First-principles data

Ag5InSn (space group P21/m) by r²SCAN → formation energy from the elements -0.01 eV per atom
Ge$_2$SeS$_2$ (space group Cc) by r2SCAN+rVV10 → formation energy from the elements -0.20 eV per atom
MgSrK$_2$Sb$_2$ (space group Pmc2$_1$) by r2SCAN+rVV10 → formation energy from the elements -0.86 eV per atom
V$_2$Hf$_2$C$_3$ (space group C2/m) by r²SCAN → formation energy from the elements -0.83 eV per atom
TaHfN (space group P-3m1) by r²SCAN → formation energy from the elements -1.16 eV per atom
ZnAg$_2$SiO$_4$ (space group Pc) by r²SCAN → formation energy from the elements -1.60 eV per atom
SnTi$_9$O$_{20}$ (space group I-4) by r²SCAN → formation energy from the elements -3.18 eV per atom
Nb5N6 (space group P63/mcm) by r²SCAN → formation energy from the elements -1.28 eV per atom
praseodymium oxytelluride (Pr$_2$O$_2$Te) (space group I4/mmm) by HSE → formation energy from the elements -3.02 eV per atom
Cu$_{12}$Ni$_5$Ca$_2$ (space group R-3m) by r²SCAN → formation energy from the elements -0.06 eV per atom
TlBiS2 (space group R-3m) by r²SCAN → formation energy from the elements -0.49 eV per atom
CaCu5-type Cu$_5$La by r²SCAN → formation energy from the elements -0.14 eV per atom; vs measured: formation enthalpy -75.7 kJ/mol (298 K)
ScSbTe (space group Pnma) by HSEsol → formation energy from the elements -1.02 eV per atom
Lu5Co2B6 (space group R-3m) by r²SCAN → formation energy from the elements -0.56 eV per atom
PtAc$_2$Se (space group R-3m) by r2SCAN+rVV10 → formation energy from the elements -1.70 eV per atom
Co$_5$Fe$_3$ (space group Cmmm) by r²SCAN → formation energy from the elements -0.15 eV per atom
Ti$_3$HfN (space group Pm) by r²SCAN → formation energy from the elements -0.83 eV per atom
Pt$_3$Y$_2$Ge$_5$ (space group Cmc2$_1$) by r²SCAN → formation energy from the elements -0.81 eV per atom
chromium gallium carbide MAX phase (space group P6$_3$/mmc) by GGA-PBEsol → formation energy from the elements -0.20 eV per atom
auricupride (AuCu$_3$) by r²SCAN → formation energy from the elements -0.04 eV per atom; vs measured: formation enthalpy -26.8 kJ/mol (L12)
In$_2$PbS$_4$ (space group C2/m), without spin polarization by r²SCAN → formation energy from the elements -0.72 eV per atom
lithium arsenide (Li$_3$As) (space group P6$_3$/mmc) by r2SCAN+U+rVV10 → formation energy from the elements -0.81 eV per atom; vs measured: formation enthalpy -340 kJ/mol
BeZn$_3$Se$_4$ (space group P-43m) by r2SCAN+rVV10 → formation energy from the elements -0.84 eV per atom
Cd2Sb2O7 (space group Fd-3m) by HSE → formation energy from the elements -1.37 eV per atom
Zn$_2$Ba$_2$Sb$_2$O (space group P6$_3$/mmc) by r²SCAN → formation energy from the elements -1.34 eV per atom
lead tetraborate (PbB$_4$O$_7$) (space group Pmn2$_1$) by r2SCAN+rVV10 → formation energy from the elements -2.48 eV per atom; vs measured: formation enthalpy -683 kcal/mol (polycrystal, 298 K, solution calorimetry)
Nb$_4$Ba$_5$LiO$_{15}$ (space group R-3m) by r²SCAN → formation energy from the elements -3.14 eV per atom
Pd$_2$GdO$_4$ (space group I4$_1$/a) by r²SCAN → formation energy from the elements -1.76 eV per atom
Co$_3$Fe$_2$Ge (space group P-3m1) by r²SCAN → formation energy from the elements -0.21 eV per atom
TlSc$_3$B (space group Pm-3m) by r²SCAN → formation energy from the elements -0.44 eV per atom
calcium scandate (CaSc$_2$O$_4$) (space group Pnma) by r2SCAN0 → formation energy from the elements -3.76 eV per atom
CuCd2InS4 (space group I-42m) by GGA-PBEsol → formation energy from the elements -0.56 eV per atom